formula; space group; case; method; remark; workfunction [eV]
Hf₃ScTe₈; C2/m; 2D sheet, 2-layer slab; HISS; doubtful; 5.92
Ag2In; -; (101) film, about 8 Å thick ({610} on the underlying cubic axes); WC; -; 4.16
VMoRu; P4/nmm; (001) surface, 9.2 Å film; PBEsol; -; 4.20
L21 InPd₂Sc(110) surface; -; 6.9 Å slab; WC; -; 3.86
Fe₅Ti₄Zr(110) surface; P4/mmm; 8.4 Å slab; PBEsol; -; 4.44
VNbTa₃(100) surface; C2/m; 6.6 Å slab; HSE12s; -; 3.65
Cu2Si; P-62m; (10-10) surface, 21.9 Å film; r2SCAN; -; 4.74
HfZr2TiN4; P-6m2; (11-20) surface, 6.2 Å film; r²SCAN+SOC; -; 3.77
γ′-Ni3Al; Pm-3m; (311) surface, 6.4 Å film; HSEsol; doubtful; 4.36
CaPd2Sn; P63/mmc; (10-10) surface, 7.9 Å film; r2SCAN; -; 3.44
La3FeGa3Ge2; P-62m; (10-10) surface, 12.3 Å film; HSE06; -; 2.85
GaFe₄Ti₅(101) surface; P4/mmm; 5.7 Å slab; HSE06; -; 3.65
CrB-type YGe(110) surface; Cmcm; 15.8 Å slab; HSE06; -; 2.28
HfSHBr; -; Nb substitutional on Hf in a sheet, 1-in-9 replacement; r2SCAN; doubtful; 5.30
ZnNi₂Mo(110) surface; P4/mmm; 7.4 Å slab; r²SCAN+rVV10; -; 4.57
Sr₄Sb₂N; -; (100) thin film, film thickness ~10 Å, plane indexed on the ordered lattice, As replacing the outermost Sb atoms; HSEsol+SOC; -; 3.45
Cu₃FeZr₄(110) surface; P4/mmm; 11.3 Å slab; HSE06; doubtful; 3.74
SnRh₂Y₃(110) surface; P4/mmm; 9.5 Å slab; mBEEF; -; 3.59
Zr4RhGe; I422; (100) surface, 6.5 Å film; HSE06; -; 3.12
CoLaSb₂(100) surface; P4/nmm; 10.9 Å slab; HSE06; doubtful; 3.84
Ti4SnN2O; P-6m2; (11-20) surface, 7.6 Å film; HSE06; -; 3.42
Al₃ZnRu₂(101) surface; P4/mmm; 8.7 Å slab; PBEsol; -; 4.04
NiFe₈(110) surface; I4/mmm; 11.9 Å slab; PBEsol; -; 4.93
Pt₃U(0001) surface; P6₃/mmc; 9.9 Å slab; LDA; -; 4.61